Calculated properties

Calculations on a La_C center in 4H-SiC (Wyckoff site 2b, CN = 4 (Si), d_avg = 1.88 Å, elemental reservoirs) with HSE06 (remark: a hybrid suits this metal reservoir poorly; not checked against measurements) yield a ΔE_f(q = -1) with the Fermi energy at the VBM of 14.49 eV.